DFT results

| compound | case | method | remark | result |
|---|---|---|---|---|
| bare W(110) slab | one impact of a neutral 5 eV F atom, normal incidence, aimed 0.1 Å from the topmost W atom, impact parameters 0.10 Å to top-layer W and 1.48 Å to W lying 2.1 Å below the top, slab temperature 0 K, depth measured from the topmost host atom (negative above it) | r²SCAN molecular dynamics | the total energy wasn't well conserved; one trajectory, not a mean | gain in potential energy (at 1.1 fs) -1.88 eV; gain in potential energy (at 8.3 fs) -3.33 eV; gain in potential energy (at 14.9 fs) -4.39 eV; gain in potential energy (at 21.4 fs) 4.68 eV; gain in potential energy (at 26.1 fs) -2.83 eV; gain in potential energy (at 33.5 fs) -3.43 eV |
| dimerized Si(100) (2×1) carrying 6.8 F atoms/nm² on former H sites of an adlayer of one H per dimer atom | recoil ejection of F from the surface, outward normal impulse on an outermost fluorine atom bound to 1 surface silicon atom, recoil energy 6.914 eV, one trajectory in a 1.18 nm² simulation cell at 0 K | r²SCAN molecular dynamics | - | gain in potential energy (at 6.73 fs) 1.66 eV; gain in potential energy (at 14.88 fs) 3.40 eV; gain in potential energy (at 25.39 fs) 4.63 eV; gain in potential energy (at 36.53 fs) 5.37 eV; gain in potential energy (at 53.04 fs) 5.86 eV; gain in potential energy (at 72.19 fs) 5.93 eV |
| bare Pt(111) slab | one impact of a neutral 6.8 eV Xe atom, incidence angle 30° from the surface normal, impact parameters 0.83 and 1.94 Å to two top-layer Pt atoms, slab at 0 K, depth measured from the topmost host atom, positive inward | r²SCAN molecular dynamics | one trajectory, not a mean | gain in potential energy (at 1.3 fs) -0.07 eV; gain in potential energy (at 24 fs) -0.11 eV; gain in potential energy (at 44.4 fs) -0.06 eV; gain in potential energy (at 65.1 fs) 0.34 eV; gain in potential energy (at 87.2 fs) 2.22 eV; gain in potential energy (at 103.4 fs) 4.03 eV |